{"formula": "LaNb3O9", "sg": "No. 12", "xc": "DFT (r2SCAN)", "formation energy [eV/atom]": -3.12}
{"formula": "Y3O4Br", "sg": "No. 63", "xc": "DFT (r2SCAN)", "formation energy [eV/atom]": -3.63}
{"formula": "ordered ZnSe0.5S0.5", "sg": "No. 156", "xc": "r2SCAN+rVV10", "formation energy [eV/atom]": -0.89}
{"formula": "Ti12Ga8PN3", "sg": "No. 155", "case": "nonmagnetic calculation", "xc": "DFT (r2SCAN)", "formation energy [eV/atom]": -0.94}
{"formula": "Ca4Ta2O9", "sg": "P-3c1", "xc": "DFT (r2SCAN)", "formation energy [eV/atom]": -3.33}
{"formula": "ordered NbGa1.5Al1.5", "sg": "No. 115", "xc": "DFT (r2SCAN)", "formation energy [eV/atom]": -0.41}
{"formula": "USb2O6", "sg": "C2/m", "xc": "r2SCAN+rVV10", "formation energy [eV/atom]": -2.29}
{"formula": "AlGeO3", "sg": "No. 162", "xc": "DFT-PBEsol", "formation energy [eV/atom]": -2.32}
{"formula": "vanadium(IV) oxide sulfate", "sg": "No. 129", "experiment": "VO(SO4) (phase not stated): formation enthalpy = -1309 kJ/mol (298 K)", "xc": "hybrid DFT (HSE06)", "formation energy [eV/atom]": -1.89}
{"formula": "Nb2O2F3", "sg": "No. 15", "xc": "DFT (r2SCAN)", "formation energy [eV/atom]": -3.03}
{"formula": "SrPtTeO6", "sg": "No. 149", "xc": "DFT (r2SCAN)", "formation energy [eV/atom]": -1.57}
{"formula": "AlB15As8P8", "sg": "No. 5", "xc": "r2SCANh", "formation energy [eV/atom]": -0.26}
{"formula": "HfCo3B2", "sg": "P6/mmm", "xc": "DFT (r2SCAN)", "formation energy [eV/atom]": -0.49}
{"formula": "Ag16Zn8GeSi7Se32", "sg": "No. 82", "xc": "r2SCANh", "formation energy [eV/atom]": -0.51}
{"formula": "Ti3Re2Sn", "sg": "No. 123", "xc": "DFT (r2SCAN)", "formation energy [eV/atom]": -0.44}
{"formula": "La6Sn3O2", "sg": "No. 139", "xc": "DFT (r2SCAN)", "formation energy [eV/atom]": -1.70}
{"formula": "RaGe7N10", "sg": "No. 7", "xc": "DFT (r2SCAN)", "formation energy [eV/atom]": -0.29}
{"formula": "Pd8IrSe15", "sg": "P1", "xc": "r2SCAN+rVV10", "formation energy [eV/atom]": -0.22}
{"formula": "Sm3NS3", "sg": "Pnma", "xc": "DFT (r2SCAN)", "formation energy [eV/atom]": -2.26}
{"formula": "La4Mg3O9", "sg": "No. 9", "xc": "DFT (r2SCAN)", "formation energy [eV/atom]": -3.21}
{"formula": "ThSnPo", "sg": "P4/nmm", "xc": "DFT (r2SCAN)", "formation energy [eV/atom]": -0.93}
{"formula": "Na2ZnRhO4", "sg": "No. 10", "xc": "hybrid DFT (HSE06)", "formation energy [eV/atom]": -1.30}
{"formula": "Ho3Pd8Sb4", "sg": "Fm-3m", "xc": "DFT (r2SCAN)", "formation energy [eV/atom]": -0.88}
{"formula": "Nd2MnN3", "sg": "No. 71", "xc": "DFT (r2SCAN)", "formation energy [eV/atom]": -1.29}